First-principles data

| crystal | symmetry | case | theory | result |
|---|---|---|---|---|
| 3R-MoSSe | #160 | - | r2SCAN+D3(BJ) | density 6.025 g/cm³; mean distance to the nearest neighbour 2.445 Å; lattice constant a 3.237 Å; lattice constant c 18.86 Å; mean distance from the Mo site to its 6 nearest neighbours 2.464 Å |
| AgInPBr | I212121 | at 4 GPa | PBE+D3(BJ) | calculated smallest direct gap 0.664 eV |